Computed values

Within PET-OMAD-S (machine-learned potential), monoclinic SnCSi3 (space group Cm) (remark: doubtful: the cell and its end members may not have kept one structure) is found to have an excess enthalpy over a mechanical mixture of Cm Sn2Si3 and Cm C2Si3 of 5.413 meV/atom.